Calculated properties

Si(100)-(2×1) with the dangling bond of every dimer atom saturated by one Cl, surface Si atom (bonded to 3 Si, and to F of the adsorbate; 3.2 Å below the adsorbate-free surface's top heavy atom) beside reacted NF3 (split into N (on Si) and 3 × F (on Si)), surface coverage 0.85 nm⁻² by r2SCAN+rVV10 (remark: other products may be lower) -> Si-Si bond length (min) 2.34 Å, longest Si–Si bond length 2.36 Å, Si–F bond length to the adsorbate 1.65 Å